Formula, Symmetry, Case, Method, Surface energy [J/m²]
Ti2AgZn (110), P4/mmm, slab thickness = 4.0 Å, DFT-PBEsol, 1.71